Computed values

We ran DFT-r2SCAN on Ru₂Sb₂Sr (I4/mmm, No. 139) and found that its ΔEf is -0.5 eV per atom.
We ran DFT-r2SCAN on In₄O₅W (P-1, No. 2) and found that its ΔEf is -1.5 eV per atom.
We ran DFT-r2SCAN on FO₄Sr₂V (I4₁/amd, No. 141) and found that its ΔEf is -3.2 eV per atom.
When Ge₃Mn₅ (P6₃/mcm, No. 193) is calculated with DFT-r2SCAN, the ΔEf is -0.2 eV per atom.
When cuprous telluride (P-3m1, No. 164) is calculated with DFT-r2SCAN, the ΔEf is 0.0 eV per atom. In the lab, Cu2Te (phase not stated) shows a formation enthalpy of -10 kcal/mol, or -0.145 eV/atom (298 K).
When B₄CoFe₃Y₄ (P-42m, No. 111) is calculated with DFT-PBEsol, the ΔEf is -0.4 eV per atom.
We ran DFT-r2SCAN on Hf3IrC2 (P63/mmc) and found that its ΔEf is -0.9 eV per atom.
We ran r2SCAN+rVV10 on S₂SeZr (P2₁/m, No. 11) and found that its ΔEf is -1.3 eV per atom.
When Ba₂P₄Si (I-42d, No. 122) is calculated with LAK, the ΔEf is -0.9 eV per atom.
When AlMgSb (P3m1, No. 156) is calculated with r2SCAN+rVV10, the ΔEf is -0.3 eV per atom.
We ran DFT-r2SCAN on BaCaO₅Pd₂ (P2₁2₁2, No. 18) and found that its ΔEf is -1.7 eV per atom.
We ran r2SCAN+rVV10 on cobalt diselenide (R-3m, No. 166) and found that its ΔEf is -0.3 eV per atom. In the lab, CoSe2 (Pa-3) shows a formation enthalpy of -92.5 kJ/mol (298.15 K, from cell measurements at 343 to 431 K, electrochemical cell).
When FeNiSi (P63/mmc) is calculated with DFT-r2SCAN, the ΔEf is -0.3 eV per atom.
We ran DFT-r2SCAN on Ba₄CaGe (P2₁/m, No. 11) and found that its ΔEf is -0.3 eV per atom.
We ran DFT-r2SCAN on Hf3BN5 (Pbam) and found that its ΔEf is -1.7 eV per atom.
When MgMoN2 (R3m) is calculated with DFT-r2SCAN, the ΔEf is -1.0 eV per atom.
When F₂NbO₄V (P3₂21, No. 154) is calculated with r2SCAN+rVV10, the ΔEf is -2.9 eV per atom.
We ran r2SCAN+rVV10 on Bi₂O₆ZnZr (P2₁, No. 4) and found that its ΔEf is -2.1 eV per atom.
When BNi₄O₇V (P2/m, No. 10) is calculated with DFT-HSE06, the ΔEf is -1.9 eV per atom.
When ordered BiSb₁.₅P₁.₅ (C2/m, No. 12) is calculated with r2SCAN+rVV10, the ΔEf is 0.1 eV per atom.
We ran r2SCAN+rVV10 on La2CoSb3 (Pnma) and found that its ΔEf is -0.9 eV per atom.
We ran DFT-r2SCAN on CuF₂Hf (P2/c, No. 13) and found that its ΔEf is -2.5 eV per atom.
We ran DFT-r2SCAN on GeMn₅ (Cmmm, No. 65) and found that its ΔEf is -0.1 eV per atom.
We ran SCAN on CsSi (I41/acd) and found that its ΔEf is -0.1 eV per atom.
We ran DFT-r2SCAN on Ag₃CuNi (P-3, No. 147) and found that its ΔEf is 0.0 eV per atom.
We ran DFT-r2SCAN on C₂MoTa₂ (P4/m, No. 83) and found that its ΔEf is -0.5 eV per atom.
We ran r2SCANh on Al₂BeS₄ (Pc, No. 7) and found that its ΔEf is -1.3 eV per atom.
We ran r2SCAN+rVV10 on O₅Ru₂ (C222₁, No. 20) and found that its ΔEf is -1.1 eV per atom.
When MgSe₅Si₂ (C2/c, No. 15) is calculated with r2SCAN+rVV10, the ΔEf is -0.7 eV per atom.
We ran DFT-r2SCAN on CaSn₈ (R-3m, No. 166) and found that its ΔEf is -0.1 eV per atom.
When AlCr₂N₇V₄ (R-3m, No. 166) (spin polarisation off) is calculated with DFT-r2SCAN, the ΔEf is -1.0 eV per atom.
We ran r2SCAN+rVV10 on La₂Mo₂Te₅ (P2₁/m, No. 11) and found that its ΔEf is -1.1 eV per atom.